First-principles data

Crystal  Space group  Functional  Density of states within about 0.2 eV of the Fermi level [states/eV per atom]
Nb$_{2}$V$_{3}$Al  R-3m  AM05+SOC  1.060